Computed values

At the r²SCAN level, monoclinic YIrO$_{5}$ [C2/c] shows an interband ε$_{2}$ averaged over 800–2500 nm of 3.5.

At the r²SCAN level, LiRhCu6 [P-6m2] shows an average partial charge on lithium by Bader partitioning of 0.85 e, an average partial charge on rhodium by Bader partitioning of -0.48 e and an average partial charge on copper by Bader partitioning of -0.06 e.

At the r2SCAN+rVV10 level, C4H12Cl4FeP [P63mc] shows a bandgap pressure coefficient α$_{P}$ of -105 meV/GPa, a calculated dE_g/d ln V of 0.90 eV, a calculated logarithmic volume derivative of the minimum direct bandgap of 0.90 eV, a d ln M/d ln V of 0.02 and a bulk modulus B of 8.5 GPa.

According to r2SCAN+rVV10, Cs2Re2S5 [R-3c] has a Re quadrupolar coupling constant C$_{Q}$ (absolute value) of 506 MHz and a highest nuclear quadrupole resonance frequency of rhenium of 152 MHz.